Task: estimate the DFT-PBEsol result for Be3Ni4Si3 (P-3m1).
Answer: density 5.28 g/cc and DOS at the Fermi level 0.24 per eV per atom

Task: estimate the DFT (r2SCAN) result for LuTl3 (Pm-3m).
Answer: density 12.67 g/cc, energy relative to the most stable decomposition products 11 meV per atom, crystal binding energy relative to isolated atoms 2.81 eV/atom and DOS at the Fermi level 0.48 per eV per atom

Task: estimate the DFT (r2SCAN) result for BiISr (P4/nmm).
Answer: smallest principal plasma frequency ħω_p 0.37 eV, solar absorptance of a flat surface 42 %, localized surface plasmon resonance quality factor −ε1/ε2 at 633 nm 0.49, optical reflectance for 633 nm light 68 %, T_vis (daylight, 10 nm thick film) 86 % and polarization-dependent reflectance difference (633 nm) 64 points

Task: estimate the hybrid DFT (HSE06) result for O9Sr3Ta2Zn (P-3m1).
Answer: calculated E_gap 5.00 eV

Task: estimate the r2SCAN+rVV10 result for Cs2Mo3As3 (P-6m2).
Answer: net spin moment 0.00 μB/atom

Task: estimate the DFT (r2SCAN) result for ZnF2 (Pnma) (no spin).
Answer: ΔHf -2.55 eV/atom
Measurements on ZnF2 (P42/mnm) find a formation enthalpy of -736.4 kJ/mol (298 K).

Task: estimate the r2SCAN+rVV10 result for As2Ge2Te (Cc).
Answer: density 5.45 g/cc and crystal binding energy relative to isolated atoms 3.35 eV/atom

Task: estimate the DFT (r2SCAN) result for TlOCN (Ima2).
Answer: me* 0.58 m_0

Q: What does DFT (r2SCAN) give for F6Lu2O3W (P3c1) (remark: without LO-TO splitting)?
A: The highest optical phonon frequency at Γ is 1030 cm⁻¹.

Task: estimate the DFT (r2SCAN) result for AgCl4K3 (R3m).
Answer: ΔHf -1.80 eV/atom

Task: estimate the DFT (r2SCAN) result for CsO2Sc (Pna2_1).
Answer: calculated minimum direct band gap 4.42 eV

Q: What does DFT (r2SCAN) give for PbZr3 (Pm-3m)?
A: The net transport spin polarization along the majority-spin direction is 0.0 %, the minimum plasma frequency over all directions is 4.00 eV, the largest principal plasma frequency is 4.00 eV, the ρλ is 12.1 10⁻¹⁶ Ω m², the ρλ along the best axis is 12.1 10⁻¹⁶ Ω m² and the worst-axis ρλ product is 12.1 10⁻¹⁶ Ω m².